HSE06 hybrid DFT gives C_N (site 1 of 2) in Zr₄AlN₃ (P6₃/mmc, hexagonal) (1/18 substitution) a DOS near EF (about ±0.4 eV) of 0.187 states/eV per atom.
r2SCAN meta-GGA gives La₃CuAl₃Si₂ (P31m, trigonal) a DOS near EF (about ±0.4 eV) of 0.439 states/eV per atom.
HSE06 hybrid DFT predicts that In_Zn in PdCuZnAl (P4mm, tetragonal) (1/8 substitution) has a DOS near EF (about ±0.4 eV) of 0.233 states/eV per atom.
r2SCAN meta-GGA predicts that Zn_Al (next to 4 Co and 4 Ti) in TiTaCo₂Al₄ (P4mm, tetragonal) (dopant: Zn, 6.25%) has a DOS near EF (about ±0.4 eV) of 0.632 states/eV per atom.